Simulation summary

HfRh3B in Pm-3m, r2SCAN structure
functional: r2SCAN + Boltzmann transport with a constant relaxation time
remark: this method missed its lab check on Hall coefficients for a constant mean free path; its Fermi surface is small, so slight doping could change this greatly; it has a gap, or nearly one, in some functional, so may be no metal; the mean Hall coefficient's sign depends on the scattering that is assumed
ordinary R_H (295 K, B → 0): -311 ×10⁻¹⁰ m³/C

RuH(CO)3⁺ + H dissociation channel of the isolated, rearranged RuH2(CO)3⁺ ion
functional: ωB97M-V//ωB97X-D3(BJ)
remark: not checked against measurements
energy of dissociation at 0 K: 2.41 eV

N(O) substitutional point defect at the 180° domain wall with (100) wall plane in FE orthorhombic Pca2_1 HfO2, with the tetragonal pattern kept and the polar layers in register, charge -1, defect at (0.25, 0.75, 0.25) of the non-polar parent's cell, 3-fold O site, one defect per 51 Å² of wall
functional: r2SCAN+rVV10
remark: not checked against measurements; the fixed cell favours places midway through a step; uncorrected for its images' field, which can attract the wall
E_bind (defect–wall, positive when attractive): 0.071 eV

N occupying the oxygen site in amorphous 4:1:1 In-Ga-Zn oxide, at an O site originally bonded to Ga at 1.98 Å, Zn at 2.05 Å, In at 2.11 Å, In at 2.21 Å
functional: r²SCAN
remark: a learned potential made the glass; not checked against measurements, and a related check on crystals missed; a single hole may be bound too weakly; one site in one model; may include the glass's own relaxation; includes a lasting rearrangement of the glass
(+1/0) defect level below the bottom of the conduction band: 0.24 eV
(+1/0) defect level above the top of the valence band: 1.03 eV

Ge–Si bond oxidation in GeF3-SiH3 (SiGe cluster model) by aqueous H2O2, 3 further explicit waters, etchant at 1 mol/L, multistep oxidation
functional: ωB97M-V/C-PCM//B3LYP-D4
remark: this method missed its lab check
ΔG_RC relative to isolated reactants (T = 25 °C): 18.6 kJ/mol
G(intermediate) − G(separated reactants) at 25 °C (bond cleaved, no new bond in its place): -52.8 kJ/mol
Gibbs energy of the second transition state relative to the separated reactants (Ge-O forms, O-O breaks and H transfer, 25 °C): 13.2 kJ/mol
ΔG(separated reactants → product complex) at 25 °C: -442.0 kJ/mol

amorphous indium gallium zinc oxide with an atomic ratio of In:Ga:Zn = 1:3:6, Ga atom (bonded to 4 O at 1.84 to 1.91 Å) (the lower in coupling of 2 such), defect-free, quenched sample 3
functional: LAK on r2SCAN geometries
remark: such values missed their lab check; a learned potential made the glass
⁷¹Ga C_Q: -4.9 MHz

dimerized (100) face of Si0.5Ge0.5 (2×1 reconstruction, every dimer atom singly Cl-terminated), reaction SiHCl3 → SiHCl2* + Cl* (opening one of the surface's Si-Ge bonds), 1.22 nm² cell
functional: optB88-vdW//r2SCAN+rVV10
remark: r2SCAN+rVV10 missed its lab check on barriers; a lower path may exist; one random arrangement of the alloy
surface reaction barrier starting from the adsorbed state: 2.53 eV
E_TS relative to the separated reactants: 2.15 eV

pristine monoclinic HfO2(-111), B atom (bonded to 3 Cl, and to O of the surface) of intact adsorbed BCl3, coverage 0.76 per nm²
functional: HSE06 ΔSCF on r2SCAN+rVV10 geometries
remark: its lab check passed, but had no case like this
E_B(B 1s) (adsorbate-free surface E_vac = 0, calibrated to one experimental line): 197.87 eV

bare WC(0001), ending in W, etch step XeF2(g) → F (on 1 W) + XeF (on 3 W) (XeF2 breaking its Xe-F bond), 0.88 nm² cell
functional: r2SCAN+rVV10
difference in zero-point vibrational energy between the product and the separated reactants: 0.00 eV

Mo(110), with half a layer of O in threefold hollows (2×1), O atom (bonded to C, and to 3 Mo of the surface) of intact adsorbed hexafluoroacetylacetone (enol), coverage 0.89 per nm²
functional: r2SCAN ΔSCF on r2SCAN+rVV10 geometries
remark: its lab check passed, but had no case like this; at best metastable, as a reacted form is lower
O 1s core-level binding energy relative to E_F (calibrated against one experimental peak): 532.21 eV

SiH3⁻ loss from In(SiH3)2⁻ to form In(SiH3) in the gas phase
functional: ωB97M-V//ωB97X-D3(BJ)
remark: not checked against measurements
energy of dissociation at 0 K: 1.85 eV

pair of neutral H and Ba atoms in vacuum, lowest electronic state found, head-on collision, by centre-of-mass energy
functional: scalar-relativistic ωB97M-V
remark: not checked against measurements
apsis of the collision at 1000 eV: 0.2157 Å
apsis of the collision at 3000 eV: 0.115 Å